Calculations on the (101) surface of IrAuSn4 (P4/mmm) (7.5 Å film) with HISS yield a DOS near E_F (about ±0.2 eV) of 0.312 states/eV per atom.